DFT results

Task: estimate the r2SCAN result for HfPt2Si2 (I4/mmm).
Answer: density of states within about 0.2 eV of the Fermi level 0.532 states/eV per atom

Task: estimate the r2SCAN result for an Y7Pd2S2(0 1 0) slab (Imm2) (14.9 Å film).
Answer: density of states within about 0.2 eV of the Fermi level 1.044 states/eV per atom

Q: What does PBEsol give for Y2RuCo (Fm-3m) (remark: without LO-TO splitting)?
A: The highest zone-center phonon frequency is 188 cm-1.

Task: estimate the AM05 result for AgMnTiS4 (Imma).
Answer: density of states within about 0.4 eV of the Fermi level 0.504 states/eV per atom and largest spin moment on one atom 3.029 μB